Computed values

| crystal | functional | remark | calculated band-gap energy of the gate insulator [eV] |
|---|---|---|---|
| a-Si0.7Hf0.3O2 on SiGe | dielectric-dependent PBE0 | a learned potential made the glass; this method failed its lab check | 8.446 |
| a-ZnO0.86N0.1 on Si | dielectric-dependent PBE0 | a learned potential made the glass; this method failed its lab check | 2.433 |
| amorphous Zr1O1.71N0.19 on 3C-SiC | dielectric-dependent PBE0 | a learned potential made the glass; this method failed its lab check | 4.736 |
| amorphous Ta0.7Lu0.3O2.2 on SiGe | dielectric-dependent PBE0 | a learned potential made the glass; this method failed its lab check | 5.597 |